Simulation summary

According to HSE06, a F<sub>6</sub>MgNb(100) slab in C2/m, monoclinic (a half-occupied layer of F termination above 2 F and MgNb, from the bulk band edges) has a valence band maximum below the vacuum level of 6.4 eV.
According to HSE06, an O<sub>4</sub>Sr<sub>2</sub>Zr(101) slab in Pbam, orthorhombic (O termination above O and Sr, from the bulk band edges) has a valence band maximum below the vacuum level of 5.3 eV.
At the HSE06 level, a FGaO<sub>6</sub>P<sub>2</sub>(110) slab in C2/c, monoclinic (O termination above PO, from the bulk band edges) shows a valence band maximum below the vacuum level of 11.5 eV.
At the HSE06 level, a CoF<sub>6</sub>Pt(0001) slab in R-3, rhombohedral (a half-occupied layer of Co termination above 3 F, from the bulk band edges) shows a valence band maximum below the vacuum level of 10.0 eV.
At the r2SCAN+rVV10 level, an As<sub>2</sub>Mg<sub>2</sub>Sr(0001) slab in P-3m1, trigonal (Mg termination above As, from the bulk band edges) shows a valence band maximum below the vacuum level of 4.0 eV.
At the r2SCAN+U level, a GeNiO<sub>3</sub>(0001) slab in R-3, rhombohedral (Ni termination above 3 O, from the bulk band edges) shows a valence band maximum below the vacuum level of 5.8 eV.
According to HSE06, a Cu<sub>2</sub>Na<sub>2</sub>O<sub>11</sub>Si<sub>4</sub>(001) slab in P-1, triclinic (O termination above Cu, from the bulk band edges) has a valence band maximum below the vacuum level of 7.5 eV.
At the r2SCAN level, a γ-dimagnesium silicate(110) slab (a half-occupied layer of MgO<sub>2</sub> termination above MgSiO<sub>2</sub>, from the bulk band edges) shows a valence band maximum below the vacuum level of 6.3 eV.